DFT results

Ca5P3F in P63/mcm | r2SCAN | energy separation between the two highest valence bands 1.33 eV
Ca2AsP in R3m | r2SCAN+rVV10 | energy separation between the two highest valence bands 0.00 eV
Bi₂O₆TiZn in P4mm | r2SCAN+rVV10 | energy separation between the two highest valence bands 1.35 eV
Ba₂Se₄Te in P2₁/m | r2SCAN+rVV10 | energy separation between the two highest valence bands 0.00 eV
As₂K₂Zr in Ibam | r2SCAN+rVV10 | energy separation between the two highest valence bands 0.52 eV
O₆Rb₃ScY₂ in C2/m | r2SCAN | energy separation between the two highest valence bands 0.00 eV
C₁₅H₁₂O₅ in P1̄ | r2SCAN+rVV10 | energy separation between the two highest valence bands 0.05 eV
Cl₄Fr₂Ge in I4/mmm | r2SCAN+rVV10 | energy separation between the two highest valence bands 2.32 eV